DFT results

Q: What does r²SCAN+rVV10 give for the (110) surface plane of CaO9Sr2Ti3 (space group P4/mmm, #123) (atoms: as cut, against: GaAs)?
A: The ionisation potential from a semi-local functional is 8.11 eV and the EA (semi-local DFT) is 5.83 eV.

Task: estimate the r²SCAN+rVV10 result for the (11-20) surface plane of As9Ga9SZn (space group R3m, #160).
Answer: ionisation potential from a semi-local functional 4.95 eV and EA (semi-local DFT) 4.10 eV

Task: estimate the r²SCAN+D3 result for the (11-20) surface plane of AlCNSi (space group P3m1, #156).
Answer: ionisation potential from a semi-local functional 5.79 eV and EA (semi-local DFT) 1.91 eV

Task: estimate the r²SCAN+rVV10 result for the (101) surface of CaPb2O2Br2 (space group Pnma).
Answer: ionisation potential from a semi-local functional 6.69 eV and EA (semi-local DFT) 3.49 eV

Task: estimate the r²SCAN+rVV10 result for the (100) surface plane of sodium metagallate (space group Pna21, #33) (atoms: as cut).
Answer: ionisation potential from a semi-local functional 6.62 eV and EA (semi-local DFT) 3.10 eV

Task: estimate the DFT-r2SCAN result for the (10-1) surface plane of α-strontium metasilicate (space group C2/c, #15) (against: Si).
Answer: ionisation potential from a semi-local functional 7.20 eV and EA (semi-local DFT) 1.87 eV

Task: estimate the r²SCAN+rVV10 result for the (01-12) surface plane of iridium(III) fluoride (space group R-3c, #167) (atoms: as cut).
Answer: ionisation potential from a semi-local functional 8.00 eV and EA (semi-local DFT) 6.27 eV

Task: estimate the r²SCAN+rVV10 result for the (0001) surface plane of lithium borocarbide (space group P63/mmc, #194) (atoms: as cut).
Answer: ionisation potential from a semi-local functional 2.79 eV and EA (semi-local DFT) 1.72 eV